r2SCAN+rVV10 gives PbGe3O8 in P2/m a mean atomic volume of 10 Å^3/atom.